According to PBEsol on r²SCAN+rVV10 geometries, a free-standing (1̄11) slab of monoclinic (P21/c) HfO₂ with 6 cation layers (bare, doped with 2 La for Hf and 1 O vacancy per 44 Å² cell, dopants in the outermost cation layer) (remark: the same calculation in r2SCAN+rVV10 missed its lab check) has an energy of segregation from the slab's innermost layers (negative when energetically favourable) of -1.530 eV per La.
At the PBEsol on r²SCAN+rVV10 geometries level, a slab model of the tetragonal ZrO₂ (101) surface (P42/nmc, free-standing, 6 cation layers) (indexed on a 3.6 × 3.6 × 5.2 Å cell, bare, doped with 2 La for Zr and 1 O vacancy per 45 Å² cell, dopants in the second cation layer) (remark: the same calculation in r2SCAN+rVV10 missed its lab check; the doped film is only metastable; the doped film is only metastable with the dopants in the middle) shows an energy of segregation from the slab's innermost layers (negative when energetically favourable) of -0.382 eV per La.
According to one-shot HSE06 on r²SCAN+rVV10 orbitals and geometries, a freestanding (100)-oriented Hf₀.₅Zr₀.₅O₂ thin film 6 cation layers thick, cut from the ferroelectric orthorhombic Pca2_1 phase (polar axis c, Hf and Zr in alternate planes, 1×2 cell, bare, doped with 2 La for Hf and 1 O vacancy per 51 Å² cell, dopants in the second cation layer at the face with the lower vacuum level before doping) (remark: the same calculation in r2SCAN+rVV10 missed its lab check; the doped film is only metastable with the dopants in the middle) has an energy of segregation from the slab's innermost layers (negative when energetically favourable) of -0.123 eV per La.